Simulation summary

the gas-phase dissociative ionization e⁻ + InMe2Ph → InMePh⁺ + CH3 + 2 e⁻ was studied in CCSD(T)//ωB97X-D3(BJ) (remark: not checked against measurements), where its E_th (thermochemical, 0 K) equals 8.57 eV.